Pt 6-mer on Si(111) with a complete CH3 termination of one CH3 on every top Si atom, lowest-energy structure found, unreacted with the surface by rev-vdW-DF2 (remark: the same calculation in r2SCAN+rVV10 missed its lab check; includes a change of depth between the clusters; a larger cell may hold a lower, longer shape; rests on an intact structure that is metastable against reacting with the surface) => fragmentation energy into adsorbed clusters of 3 and 3 atoms 1.65 eV